Calculated properties

PBEsol+DMFT predicts that Ba₃Cr₂O₈ (space group R3̄m, No. 166) has a largest long-lived d-shell local moment in the paramagnetic state of 0.900 μB and a maximum instantaneous local moment of a d shell of 1.777 μB.
PBEsol+DMFT predicts that S substituting for B in Co20Al3B6 (space group Fm-3m) (1 in 6) has a largest long-lived d-shell local moment in the paramagnetic state of 0.629 μB and a maximum instantaneous local moment of a d shell of 1.533 μB.
PBEsol+DMFT gives neutral antisite cobalt on the germanium sublattice in Co₂Ge (space group P4/nmm, No. 129) (simulation box of 24 atoms) a largest long-lived d-shell local moment in the paramagnetic state of 0.936 μB and a maximum instantaneous local moment of a d shell of 1.680 μB.
PBEsol+DMFT predicts that the (001) face of Zr₂VMnGe₂ (space group P4̄m2, No. 115) (d_slab = 21.2 Å) has a largest long-lived d-shell local moment in the paramagnetic state of 1.552 μB, a maximum instantaneous local moment of a d shell of 2.468 μB and a mass enhancement m*/m of 1.925.
PBEsol+DMFT predicts that the (101̄0) face of FeB₄ (space group P6₃/mmc, No. 194) (d_slab = 7.4 Å) has a largest long-lived d-shell local moment in the paramagnetic state of 1.151 μB, a maximum instantaneous local moment of a d shell of 2.011 μB and a mass enhancement m*/m of 2.033.
PBEsol+DMFT predicts that TaMn₃ (space group P3m1, No. 156) (remark: not the ground state) has a largest long-lived d-shell local moment in the paramagnetic state of 3.330 μB and a maximum instantaneous local moment of a d shell of 3.554 μB.
PBEsol+DMFT gives the (100) face of K₂CuVS₄ (space group Fddd, No. 70) (d_slab = 4.0 Å) a largest long-lived d-shell local moment in the paramagnetic state of 3.045 μB and a maximum instantaneous local moment of a d shell of 3.201 μB.
PBEsol+DMFT gives Ca2Ni4InSb3 (space group P-4m2) a largest long-lived d-shell local moment in the paramagnetic state of 0.090 μB and a maximum instantaneous local moment of a d shell of 0.946 μB.
PBEsol+DMFT predicts that a neutral I vacancy (1-fold site) in MnI4 (space group P-1) (30-atom cell) has a largest long-lived d-shell local moment in the paramagnetic state of 4.318 μB and a maximum instantaneous local moment of a d shell of 4.400 μB.
PBEsol+DMFT gives neutral antisite chromium on the silicon sublattice in Nb₂Cr₃Si (space group R3̄m, No. 166) (simulation box of 24 atoms) a largest long-lived d-shell local moment in the paramagnetic state of 0.387 μB and a maximum instantaneous local moment of a d shell of 2.029 μB.
PBEsol+DMFT gives neutral antisite zirconium on the titanium sublattice in ordered Zr₀.₅Ti₀.₅Te₂ (space group P2/m, No. 10) (simulation box of 24 atoms) a largest long-lived d-shell local moment in the paramagnetic state of 0.117 μB and a maximum instantaneous local moment of a d shell of 1.543 μB.
PBEsol+DMFT predicts that Ruddlesden–Popper Sr₃V₂O₇ has a largest long-lived d-shell local moment in the paramagnetic state of 0.446 μB, a maximum instantaneous local moment of a d shell of 1.574 μB and a mass enhancement m*/m of 1.695.
PBEsol+DMFT gives the (100) face of MnAg₃S₄ (space group I4̄2m, No. 121) (d_slab = 8.4 Å) a largest long-lived d-shell local moment in the paramagnetic state of 3.409 μB and a maximum instantaneous local moment of a d shell of 3.621 μB.
PBEsol+DMFT predicts that KVS₂O₈ (space group C2/m, No. 12) has a largest long-lived d-shell local moment in the paramagnetic state of 1.970 μB and a maximum instantaneous local moment of a d shell of 2.150 μB.
PBEsol+DMFT predicts that Ni3Cu2Ga (space group P-3m1) has a largest long-lived d-shell local moment in the paramagnetic state of 0.078 μB and a maximum instantaneous local moment of a d shell of 0.976 μB.
PBEsol+DMFT predicts that the (010) surface of Co2P2O7 (space group P21/c) (4.8 Å film) (remark: not the ground state) has a largest long-lived d-shell local moment in the paramagnetic state of 2.929 μB and a maximum instantaneous local moment of a d shell of 2.942 μB.